First-principles data

When Ti3Ca4O10 [I4/mmm, tetragonal] is calculated with r²SCAN, the electron effective mass for density of states calculations is 1.5 m_e, the 300 K effective density of conduction-band states NC is 4.4e+19 cm⁻³, the energy difference between the first and second conduction bands is 0.01 eV, the hole effective mass is 2.2 m_e, the mdh* is 3.2 m_e and the effective density of states in the valence band at 300 K is 1.4e+20 cm⁻³.
When Hf3CaRb2O8 [R3m, rhombohedral] is calculated with r²SCAN, the electron effective mass for density of states calculations is 0.57 m_e, the 300 K effective density of conduction-band states NC is 1.1e+19 cm⁻³, the energy difference between the first and second conduction bands is 0.46 eV, the hole effective mass is 3.5 m_e, the mdh* is 11 m_e and the effective density of states in the valence band at 300 K is 9.5e+20 cm⁻³.
When In3CdNa3Br8 [R-3m, rhombohedral] is calculated with r²SCAN+rVV10, the electron effective mass for density of states calculations is 0.59 m_e, the 300 K effective density of conduction-band states NC is 1.1e+19 cm⁻³, the energy difference between the first and second conduction bands is 0.29 eV, the hole effective mass is 0.84 m_e, the mdh* is 1.5 m_e and the effective density of states in the valence band at 300 K is 4.5e+19 cm⁻³.
We ran r²SCAN+rVV10 on MgSr2As2 [Ibam, orthorhombic] and found that its electron effective mass for density of states calculations is 0.54 m_e, its 300 K effective density of conduction-band states NC is 9.9e+18 cm⁻³, its energy difference between the first and second conduction bands is 0.00 eV, its hole effective mass is 0.58 m_e, its mdh* is 0.78 m_e and its effective density of states in the valence band at 300 K is 1.7e+19 cm⁻³.
We ran r²SCAN on MoCu3La4O12 [P21/m, monoclinic] and found that its electron effective mass for density of states calculations is 4.9 m_e, its 300 K effective density of conduction-band states NC is 2.8e+20 cm⁻³, its gap to the next-higher conduction band in the same spin channel is 0.16 eV, its hole effective mass is 11 m_e, its mdh* is 6.7 m_e and its effective density of states in the valence band at 300 K is 4.4e+20 cm⁻³.
When ytterbium dioxide [C2/m, monoclinic] is calculated with r²SCAN, the electron effective mass for density of states calculations is 16 m_e, the 300 K effective density of conduction-band states NC is 1.7e+21 cm⁻³, the gap to the next-higher conduction band in the same spin channel is 0.00 eV, the hole effective mass is 13 m_e, the mdh* is 8.7 m_e and the effective density of states in the valence band at 300 K is 6.5e+20 cm⁻³.
When scandium(III) fluoride [R-3c, rhombohedral] is calculated with r²SCAN, the electron effective mass for density of states calculations is 8.2 m_e, the 300 K effective density of conduction-band states NC is 5.9e+20 cm⁻³, the energy difference between the first and second conduction bands is 0.00 eV, the hole effective mass is 5.1 m_e, the mdh* is 17 m_e and the effective density of states in the valence band at 300 K is 1.7e+21 cm⁻³.
We ran r²SCAN on CuInO5P [Pnma, orthorhombic] and found that its electron effective mass for density of states calculations is 9.0 m_e, its 300 K effective density of conduction-band states NC is 6.8e+20 cm⁻³, its gap to the next-higher conduction band in the same spin channel is 0.00 eV, its hole effective mass is 5.7 m_e, its mdh* is 4.9 m_e and its effective density of states in the valence band at 300 K is 2.7e+20 cm⁻³.
When Ba2MnH6P4O16 [P21/c, monoclinic] is calculated with r²SCAN+U, the electron effective mass for density of states calculations is 0.30 m_e, the 300 K effective density of conduction-band states NC is 4.2e+18 cm⁻³, the gap to the next-higher conduction band in the same spin channel is 0.96 eV, the exchange splitting between the conduction band minima of the two spin channels is 0.17 eV, the hole effective mass is 31 m_e and the mdh* is 10 m_e.
When VHfCrO6 [P42nm, tetragonal] is calculated with r²SCAN+U, the electron effective mass for density of states calculations is 1.2 m_e, the 300 K effective density of conduction-band states NC is 3.4e+19 cm⁻³, the gap to the next-higher conduction band in the same spin channel is 0.01 eV, the exchange splitting between the conduction band minima of the two spin channels is 0.47 eV, the hole effective mass is 2.9 m_e and the mdh* is 4.4 m_e.
When C10H20MoN2O2 [P-1, triclinic] is calculated with r²SCAN+rVV10, the electron effective mass for density of states calculations is 12 m_e, the 300 K effective density of conduction-band states NC is 1e+21 cm⁻³, the energy difference between the first and second conduction bands is 0.50 eV, the mdh* is 17 m_e, the effective density of states in the valence band at 300 K is 1.8e+21 cm⁻³ and the VB1–VB2 splitting is 1.33 eV.
We ran r²SCAN+rVV10 on Gd3Au3Bi4 [I-43d] and found that its electron effective mass for density of states calculations is 0.41 m_e, its 300 K effective density of conduction-band states NC is 6.7e+18 cm⁻³, its gap to the next-higher conduction band in the same spin channel is 0.05 eV, its hole effective mass is 1.2 m_e, its mdh* is 3.6 m_e and its effective density of states in the valence band at 300 K is 1.7e+20 cm⁻³.
When beryllium polyphosphate [P21/c, monoclinic] is calculated with r²SCAN, the electron effective mass for density of states calculations is 0.57 m_e, the 300 K effective density of conduction-band states NC is 1.1e+19 cm⁻³, the energy difference between the first and second conduction bands is 0.74 eV, the hole effective mass is 14 m_e, the mdh* is 17 m_e and the effective density of states in the valence band at 300 K is 1.8e+21 cm⁻³.
We ran r²SCAN on ZnFr3H5 [I4/mcm, tetragonal] and found that its electron effective mass for density of states calculations is 2.3 m_e, its 300 K effective density of conduction-band states NC is 8.8e+19 cm⁻³, its energy difference between the first and second conduction bands is 0.00 eV, its hole effective mass is 0.70 m_e, its mdh* is 0.68 m_e and its effective density of states in the valence band at 300 K is 1.4e+19 cm⁻³.
We ran r²SCAN on calcium silicon nitride [Pna21, orthorhombic] and found that its electron effective mass for density of states calculations is 6.0 m_e, its 300 K effective density of conduction-band states NC is 3.7e+20 cm⁻³, its energy difference between the first and second conduction bands is 0.00 eV, its hole effective mass is 1.7 m_e, its mdh* is 1.8 m_e and its effective density of states in the valence band at 300 K is 6e+19 cm⁻³.
We ran r²SCAN on GaSiF5 [Immm, orthorhombic] and found that its electron effective mass for density of states calculations is 6.9 m_e, its 300 K effective density of conduction-band states NC is 4.6e+20 cm⁻³, its energy difference between the first and second conduction bands is 2.47 eV, its hole effective mass is 2.4 m_e, its mdh* is 9.2 m_e and its effective density of states in the valence band at 300 K is 7e+20 cm⁻³.
When CsAg2Se2O6 [P-1, triclinic] is calculated with r²SCAN, the electron effective mass for density of states calculations is 6.2 m_e, the 300 K effective density of conduction-band states NC is 3.9e+20 cm⁻³, the gap to the next-higher conduction band in the same spin channel is 3.12 eV, the hole effective mass is 1.9 m_e, the mdh* is 5.9 m_e and the effective density of states in the valence band at 300 K is 3.6e+20 cm⁻³.
We ran r²SCAN on K2HfSi3O9 [P63/m] and found that its electron effective mass for density of states calculations is 0.49 m_e, its 300 K effective density of conduction-band states NC is 8.5e+18 cm⁻³, its energy difference between the first and second conduction bands is 0.92 eV, its hole effective mass is 6.2 m_e, its mdh* is 11 m_e and its effective density of states in the valence band at 300 K is 9.2e+20 cm⁻³.
When CeKCsS3 [C2/c, monoclinic] is calculated with r²SCAN+rVV10, the electron effective mass for density of states calculations is 32 m_e, the 300 K effective density of conduction-band states NC is 4.5e+21 cm⁻³, the energy difference between the first and second conduction bands is 0.00 eV, the hole effective mass is 2.6 m_e, the mdh* is 3.7 m_e and the effective density of states in the valence band at 300 K is 1.8e+20 cm⁻³.
When ThLiRbTe3 [Cmcm, orthorhombic] is calculated with r²SCAN+rVV10, the electron effective mass for density of states calculations is 0.85 m_e, the 300 K effective density of conduction-band states NC is 2e+19 cm⁻³, the energy difference between the first and second conduction bands is 0.11 eV, the hole effective mass is 1.5 m_e, the mdh* is 4.2 m_e and the effective density of states in the valence band at 300 K is 2.2e+20 cm⁻³.
When RhRb2F6 [P-3m1, trigonal] is calculated with r²SCAN, the electron effective mass for density of states calculations is 14 m_e, the 300 K effective density of conduction-band states NC is 1.3e+21 cm⁻³, the gap to the next-higher conduction band in the same spin channel is 2.19 eV, the hole effective mass is 19 m_e, the mdh* is 20 m_e and the effective density of states in the valence band at 300 K is 2.2e+21 cm⁻³.
When InAuMg2Se4 [I-42m, tetragonal] is calculated with r²SCAN+rVV10, the electron effective mass for density of states calculations is 0.13 m_e, the 300 K effective density of conduction-band states NC is 1.2e+18 cm⁻³, the energy difference between the first and second conduction bands is 1.94 eV, the hole effective mass is 1.0 m_e, the mdh* is 2.7 m_e and the effective density of states in the valence band at 300 K is 1.1e+20 cm⁻³.
We ran r²SCAN on pyrochlore holmium tin oxide and found that its electron effective mass for density of states calculations is 0.35 m_e, its 300 K effective density of conduction-band states NC is 5.2e+18 cm⁻³, its energy difference between the first and second conduction bands is 1.73 eV, its hole effective mass is 1.8 m_e, its mdh* is 4.5 m_e and its effective density of states in the valence band at 300 K is 2.4e+20 cm⁻³.
When Ba3PbZr2O9 [P-3m1] is calculated with r²SCAN, the electron effective mass for density of states calculations is 1.1 m_e, the 300 K effective density of conduction-band states NC is 2.9e+19 cm⁻³, the energy difference between the first and second conduction bands is 1.79 eV, the hole effective mass is 2.1 m_e, the mdh* is 6.8 m_e and the effective density of states in the valence band at 300 K is 4.5e+20 cm⁻³.